Simulation summary

RhCu₃K₂F₁₂ in No. 2 / r2SCAN+U / heat of formation: -2.2 eV atom⁻¹
Cr₃AlCa₆Si₆O₂₄ in No. 15 / r2SCAN+U / heat of formation: -3.2 eV atom⁻¹
SnTmGe in No. 63 / DFT (r2SCAN) / heat of formation: -0.6 eV atom⁻¹
Bi₂SnFr₂ in No. 72 / r2SCAN+rVV10 / heat of formation: -0.4 eV atom⁻¹
C5H5N6NaO in P21/c / r2SCAN+rVV10 / heat of formation: -0.2 eV atom⁻¹
Pd₂Ni in No. 12 / DFT (r2SCAN) / heat of formation: 0.0 eV atom⁻¹
Rh₉FeMn₂ in No. 123 / DFT (r2SCAN) / heat of formation: -0.2 eV atom⁻¹
Y5SnBi4 in I4/m / r2SCAN+rVV10 / heat of formation: -1.0 eV atom⁻¹
In₃RbS₅ in No. 10 / r2SCAN+rVV10 / heat of formation: -1.0 eV atom⁻¹
AlNi₂Sc₂ in No. 71 / DFT (r2SCAN) / heat of formation: -0.6 eV atom⁻¹
LiSc2RuO6 in P21/c / DFT (r2SCAN) / heat of formation: -2.6 eV atom⁻¹
NpNaI₆ in No. 148 / r2SCAN+rVV10 / heat of formation: -1.0 eV atom⁻¹
Sc₃MgS₄ in No. 139 / DFT (r2SCAN) / heat of formation: -2.0 eV atom⁻¹
Al₂Ag₈Mg in No. 12 / DFT (r2SCAN) / heat of formation: -0.1 eV atom⁻¹
Cs3GdSb2O6 in P-3m1 / DFT (r2SCAN) / heat of formation: -2.1 eV atom⁻¹
Ga₃Mg₄ in No. 176 / DFT (r2SCAN) / heat of formation: -0.1 eV atom⁻¹